| Crystal | System | Functional | Remark | Result |
|---|---|---|---|---|
| adsorbed CH₃Cl on Cu(111) | - | optB88-vdW//rev-vdW-DF2 | the same calculation in rev-vdW-DF2 missed its lab check | adsorption energy, with more negative values meaning stronger binding -0.37 eV; formation energy w.r.t. CH₄(g) + HCl(g) + H₂(g) 0.45 eV |
| GaMe3 adsorbed on fluorinated anatase TiO2(101), with 5.2 terminal F and 5.2 bridging F per nm² | non-dissociative adsorption, θ = 0.86 nm⁻² | rev-vdW-DF2//r²SCAN+rVV10 | not checked against measurements; the gap nearly closes, so it's sensitive to the cell and method | Ead (negative values indicate attraction to the surface) -0.43 eV |
| Ru(C2H5)Cp(CO)2 adsorbed on Ru(0001) precovered with 10.1 O per nm² | A = 1.59 nm² | RPBE//rev-vdW-DF2 | the same calculation in rev-vdW-DF2 missed its lab check on clean surfaces | adsorption energy, with more negative values meaning stronger binding 1.71 eV; change in adsorbate binding energy from the clean surface (positive = weakened, negative = strengthened) 2.05 eV |
| SiMe3(OEt) adsorbed on amorphous SiO2 with 4.1 F per nm² | non-dissociative adsorption, θ = 0.69 nm⁻² | r²SCAN+rVV10 | not checked against measurements; one small patch, and a learned potential made the glass; the surface is metastable, as it has a lower form | Ead (negative values indicate attraction to the surface) -0.65 eV |
| BuSH adsorbed on Ir(111), with a quarter layer of O in fcc hollows (2×2) | non-dissociative adsorption, θ = 0.98 nm⁻² | r²SCAN+rVV10 | not checked against measurements | Ead (negative values indicate attraction to the surface) -2.05 eV |
| CH3C(CH2)NH2 adsorbed on Si-terminated NiSi2(111) | - | rev-vdW-DF2 | this method missed its lab check | adsorption energy, with more negative values meaning stronger binding -1.14 eV; formation energy w.r.t. CH₄(g) + NH₃(g) + H₂(g) 2.10 eV |
| H₂O adsorbed on F-terminated Si(111), with one F on each top Si atom | non-dissociative adsorption, θ = 0.87 nm⁻² | RPA@PBEsol//r²SCAN+rVV10 | not checked against measurements; an idealized termination | Ead (negative values indicate attraction to the surface) -0.14 eV |
| HF/Si₀.₅Ge₀.₅(100) adsorption system, clean p(2×2) substrate with buckled dimers | non-dissociative adsorption, θ = 0.82 nm⁻² | HSE06-D3//r²SCAN+rVV10 | the same calculation in r2SCAN+rVV10 missed its lab check; one random arrangement of the alloy | Ead (negative values indicate attraction to the surface) -0.29 eV |
| H2O adsorbed on Si-terminated hexagonal MoSi2(10-11) | - | RPBE//rev-vdW-DF2 | the same calculation in rev-vdW-DF2 missed its lab check | adsorption energy, with more negative values meaning stronger binding -0.02 eV |
| SiF₄ adsorbed on 4H-SiC(0001) with monolayer H termination of the top Si atoms | non-dissociative adsorption, θ = 1.02 nm⁻² | ωB97M-V//r²SCAN+rVV10 | not checked against measurements | Ead (negative values indicate attraction to the surface) -0.20 eV |
| CH₃ adsorbed on the Al/Rh-terminated RhAl(110) surface | - | rev-vdW-DF2 | this method missed its lab check | adsorption energy, with more negative values meaning stronger binding -1.93 eV; E_form using CH₄ gas and H₂ gas as references 0.53 eV |
| RhF3 adsorbed on Si-terminated MnP-type RhSi(011) (axes b < a < c) | - | optB88-vdW//rev-vdW-DF2 | the same calculation in rev-vdW-DF2 missed its lab check | adsorption energy, with more negative values meaning stronger binding -5.22 eV; formation energy E_f with respect to solid rhodium and gaseous HF and H₂ -0.66 eV |